Formula & Space group & System & Functional & Remark & Result \\
\hline
In₄ZrY & F-43m, No. 216 & - & hybrid DFT (HSE06) & - & electronic DOS in a window of about ±0.2 eV centered on the Fermi energy 0.400 states/eV per atom; G_Hill 47.51 GPa; VRH Young's modulus 118.7 GPa; C11 144.9 GPa; C12 45.73 GPa; C44 46.17 GPa \\
HfTi2C3 & P-3m1 & at 15 GPa & DFT-PBEsol & - & electronic DOS in a window of about ±0.4 eV centered on the Fermi energy 0.126 states/eV per atom \\
Ge₅Si & P3m1, No. 156 & +1.6% uniaxial strain along [0001] & r2SCAN-L & - & mean atomic volume 23 A^3/atom \\
ScY₃S₆ & Cm, No. 8 & - & PET-OMAD-S+D3(BJ) (machine-learned potential) & - & enthalpy of formation -2.1 eV atom⁻¹ \\
PbSrS₂O₈ & P-3m1, No. 164 & - & DFT-PBEsol & without LO-TO splitting & maximum zone-center phonon frequency (no LO-TO splitting) 1170 cm-1 \\
Hg2Pb2AsP2Sb & C2 & on the lattice of Cd2Pb2AsP2Sb & DFT (r2SCAN) & - & lowest zone-centre optic mode frequency (negative when imaginary) 25.01 cm-1 \\
VTaZrSi₆ & P2, No. 3 & - & SCAN & - & electronic DOS in a window of about ±0.2 eV centered on the Fermi energy 0.250 states/eV per atom \\
VTiSi & P4/nmm, No. 129 & - & PET-OMat-S (machine-learned potential) & - & lowest zone-centre optic mode frequency (negative when imaginary) 159.5 cm-1 \\
PdSrH₂ & R-3m, No. 166 & - & BEEF-vdW & - & incompressibility 33 GPa \\
Al₃Pt & P-3m1, No. 164 & - & SG4 & - & electronic DOS in a window of about ±0.2 eV centered on the Fermi energy 0.354 states/eV per atom; ⟨v_F⟩ 7.152 10⁵ m/s; Drude ħω_p (rms average over x, y and z) 6.878 eV; Drude ħω_p (ab-plane component) 7.050 eV; direction-averaged ρλ 9.762 10⁻¹⁶ Ω m²; product of resistivity and electron mean free path in the ab plane 9.771 10⁻¹⁶ Ω m² \\
Ag₂Ti & P4/nmm, No. 129 & - & HISS & - & lowest zone-centre optic mode frequency (negative when imaginary) 58.69 cm-1 \\
AgCs₅Br₄ & I4/mmm, No. 139 & - & evGW0@r2SCAN & - & calculated energy gap 3.8 eV \\
CuPt₂Co & C2/m, No. 12 & - & DFT-PBEsol & - & net magnetic moment μ 0.6 μ_B/atom \\
Al₃Ni₂Ti & P4/mmm, No. 123 & - & DFT-PBEsol & - & room-temperature resistivity 15 μΩ cm \\
Ba2SrRuO6 & I4/m & - & SevenNet-l3i5 (machine-learned potential) & not the ground state & mean atomic volume 16 A^3/atom \\
CdCs₂Te₂ & Ibam, No. 72 & on the lattice of Fr2CdTe2 & hybrid DFT (HSE06) & - & calculated lowest direct bandgap 2.651 eV \\